Simulation summary

Compound  Symmetry  Case  Theory  Remark  Result
HfZrO₄  Pc  C_O, on the O site with 2 Hf + 2 Zr neighbours at a mean 2.19 Å, net spin 0 μB at charge +2 and 1 μB at charge +1, in a metastable form at charge +1  DD-r2SCAN  it has rearranged away from the named sites; one charge is never the lowest (negative U); the host also self-traps holes; such values missed their lab check  emission width at 0 K (hole capture at charge +1) 0.50 eV
a-Ga-Zn-O (cation ratio Ga:Zn = 1:2)  -  Zn atom (neighbours O at 1.91, 1.97, 2.00 and 2.13 Å; nearest metal Zn at 2.86 Å; 3.69 Å from the defect) at an O vacancy (charge +2; the missing O was bonded to 1 Ga and 3 Zn; nearest metals Zn at 2.3 Å, Zn at 2.8 Å, Zn at 3.3 Å, Zn at 3.3 Å and Zn at 3.6 Å)  DFT (r2SCAN)  such values missed their lab check; a learned potential made the glass; includes a lasting rearrangement of the glass  quadrupole coupling C_Q of ⁶⁷Zn 24.4 MHz; field-gradient asymmetry η 0.26
free-standing wurtzite (P6_3mc) AlN(0001) slab with 6 cation layers  -  2×2 cell, with 1 × (Cl⁻ added on the positive face and H⁺ added on the negative face) per 33 Å² cell, faces named by its polarization as cut  PBEsol on r2SCAN+rVV10 geometries  not checked against measurements; the film left that phase as it relaxed, and what it became depends on the search; sensitive to the arrangement of H  vacuum level at the polarization's positive face minus that at its negative face 3.80 eV
polar orthorhombic HfO₂  Pca2₁  N_O-Al_Hf, charge +1, at a 3-fold site of O, C1 symmetry  HSE06 at r2SCAN's lattice  -  bond length N-O (at the defect) 1.401 Å; mean distance from Al to 2 O neighbours (for the defect's Al) 1.830 Å
hydroxylated monoclinic ZrO2(-111), with 4.5 bridging OH per nm²  -  surface Zr atom (bonded to 6 O, and to O of the adsorbate; 1.5 Å below the adsorbate-free surface's top heavy atom) beside intact adsorbed BuPO3H2, coverage 0.75 per nm²  r2SCAN on r2SCAN+rVV10 geometries  at best metastable, as a reacted form is lower  Bader charge of Zr (ground state) 2.69 e; Bader charge of Zr (with the core hole, counting its charge) 2.76 e
α-GaN  -  Mn_Ga-Ge_Ga, in its lowest form at each charge  hybrid DFT (HSE06)  not checked against measurements  transition level above valence band (+1/0) 1.22 eV; pressure coefficient of the transition level's height above the valence band (+1/0) 15 meV/GPa; pressure coefficient of the transition level's depth below the conduction band (+1/0) 24 meV/GPa
the gas-phase dissociative electron attachment e⁻ + YCl2(NHtBu) → YCl2⁻ + NHtBu  -  -  PBE0-D3(BJ)//ωB97X-D3(BJ)  not checked against measurements  thermochemical threshold energy at 0 K 2.63 eV
a-Ga-Zn-O (cation ratio Ga:Zn = 5:1)  -  O atom (bonded to 3 Ga; 3.18 Å from the defect) at interstitial H (charge +1; as a hydroxyl; nearest metals Ga at 2.4 Å, Ga at 2.5 Å, Ga at 2.9 Å, Ga at 3.1 Å and Zn at 3.3 Å)  LAK on r2SCAN geometries  such values missed their lab check; a learned potential made the glass  quadrupole coupling C_Q of ¹⁷O 4.27 MHz
H diffusion into the stepped Ru(101̄5) surface  -  the most weakly bound atom of an adsorbed layer of 9.9 H atoms/nm² (10 per cell), with the others left on the surface, from its most stable site up to 2.15 Å deep to that 2.15 to 4.3 Å deep, no tunneling  rev-vdW-DF2 + harmonic transition-state theory  not checked against measurements  log10 of the rate constant in s⁻¹ (200 °C) 5.3; log10 of the rate constant in s⁻¹ (300 °C) 6.6; log10 of the rate constant in s⁻¹ (400 °C) 7.6
reaction Ir(C2H4)2(acac)* → Ir(CH3C(O)CC(CH3)O)(C2H4)2* + H* on Ir(211) precovered with 7.7 CO per nm²  -  1.82 nm² cell, acac: acetylacetonate  harmonic transition-state theory on r2SCAN+rVV10//rev-vdW-DF2  the same calculation in rev-vdW-DF2 missed its lab check on clean surfaces' barriers; may be too fast, as any rise to the separated fragments isn't counted  log10 of the forward rate constant in s⁻¹ (200 °C) 7.9; log10 of the forward rate constant in s⁻¹ (300 °C) 8.8; log10 of the forward rate constant in s⁻¹ (400 °C) 9.4; log10 of the reaction probability per collision from the gas (300 °C, if the layer doesn't block it) 0.0
SiO₂-covered Si₃N₄  -  O vacancy (charge +2; 5.2 Å into the amorphous SiO2 from the interface; nearest its centre are Si at 2.2 Å, O at 2.2 Å and O at 2.3 Å) in a stack  PBEsol on HSE06 geometries  atoms' shifts narrowly missed their lab check; one small model of the interface  initial-state O 1s binding-energy shift caused by the defect (one atom 2.9 Å from the defect's centre) 1.55 eV; initial-state O 1s binding-energy shift caused by the defect (one atom 3.0 Å from the defect's centre) 1.21 eV; initial-state Si 2p binding-energy shift caused by the defect (one atom 3.1 Å from the defect's centre) 1.39 eV; initial-state O 1s binding-energy shift caused by the defect (one atom 3.2 Å from the defect's centre) 2.56 eV; initial-state Si 2p binding-energy shift caused by the defect (one atom 3.6 Å from the defect's centre) 1.64 eV; initial-state O 1s binding-energy shift caused by the defect (one atom 3.7 Å from the defect's centre) 1.15 eV
neutral complex [WO(C₆H₄O₂)(C₆H₅O₂)₂] in water  -  octahedral, singlet, ligand bound by 4 phenolic O and 1 phenolic OH, protonated at coordinated phenolic O and phenolic O; ligand, in any protonation state: catecholate  ωB97M-V/SMD//B3LYP-D4 with 12 explicit outer waters  -  total intrinsic atomic orbital charge on the outer waters 0.08 e